First-principles data

crystal & space group & system & method & remark & VBM depth below vacuum [eV] \\
\hline
Cs$_{2}$RbGaF$_{6}$ (110) surface & Fm-3m, No. 225 & 12.9 Å film & r2SCAN+rVV10+SOC & - & 7.2 \\
CrSCl & Pmmn, No. 59 & freestanding sheet, 2 layers & r2SCAN+rVV10 & - & 6.8 \\
BaCaSi & Pnma & (010) surface, 7.5 Å film & r2SCAN+D3(BJ)-ATM & - & 2.9 \\
BiRhO$_{3}$ (001) surface & Pnma, No. 62 & 10.6 Å film & r²SCAN & doubtful: the cells may differ in a second way, such as a distortion that only some of them made, so their differences needn't come from the stated change & 4.8 \\
MgSO4 & I41/amd & (100) surface, 9.9 Å film & DFT-LDA & - & 8.0 \\
zinc-blende BAs (110) surface & - & 22.0 Å film & r²SCAN & - & 5.3 \\
LaCrS$_{3}$ (010) surface & Pnma, No. 62 & 5.7 Å film & r2SCAN+rVV10 & - & 5.2 \\
InCuGa$_{2}$O$_{4}$ (11-20) surface & P-6m2, No. 187 & 4.5 Å film & HSE & - & 5.0 \\
TlCO2H & Pnna & (001) surface, 5.8 Å film & HSE & - & 7.2 \\
ordered MoS$_{1.5}$Te$_{0.5}$ & Pmc2$_{1}$, No. 26 & freestanding sheet, 2 layers & TASK & doubtful & 6.0 \\
RbSrCl2Br & P4/mbm & (100) surface, 7.6 Å film & HSE & - & 7.6 \\
Mg$_{3}$SSe$_{2}$ (010) surface & Cc, No. 9 & 6.2 Å film & GGA-PBEsol & - & 5.9 \\
YTlSSe (11-20) surface & P6$_{3}$mc, No. 186 & 6.0 Å film & r²SCAN & - & 4.5 \\
zinc-blende BeO (110) surface & - & 13.4 Å film & r²SCAN & - & 7.5 \\
CsYHgSe$_{3}$ (110) surface & Cmcm, No. 63 & 8.1 Å film & HSE & - & 5.7 \\
RbLiBr2 & Immm & (001) surface, 7.7 Å film & HSE12s & - & 7.0 \\